Compound	Space group	Case	Theory	PL band width W(300 K) for hole capture by the -2 state [eV]
SrCa<sub>5</sub>O<sub>6</sub>	C2/m	O<sub>i</sub> defect	r²SCAN with HSE06 band edges	0.68